Computed values

[GGA-PBEsol] γ′-TaCo₃, ε_biax = +1.6% in the (111) plane: lowest optical phonon at the zone centre (negative if imaginary) = 163.3 cm⁻¹